According to rev-vdW-DF2, solid Sc(C5Me5)(C4H14NSi2)2 (C4H14NSi2 has SMILES C[SiH](C)[N-][SiH](C)C) (molecular crystal, space group P-1, 2 formula units per primitive cell, an ordered model of a disordered crystal) has a Sc-N bond length (avg.) of 2.085 Å, a Sc-C bond length (avg.) of 2.472 Å, a closest approach of carbon and hydrogen atoms in different molecules of 2.71 Å, a closest approach of silicon and hydrogen atoms in different molecules of 3.14 Å and an intermolecular d$_{min}$(H···H) of 2.20 Å.

According to rev-vdW-DF2, solid Sc(C8H17N2)3 (C8H17N2 has SMILES CC[N-]C(C)=NC(C)(C)C) (hypothetical molecular crystal isostructural with its gadolinium counterpart, space group P21/c, 4 formula units per primitive cell) has a Sc-N bond length (avg.) of 2.227 Å, an intermolecular d$_{min}$(H···H) of 2.04 Å, a closest approach of carbon and hydrogen atoms in different molecules of 2.75 Å and a closest approach of nitrogen and hydrogen atoms in different molecules of 2.81 Å.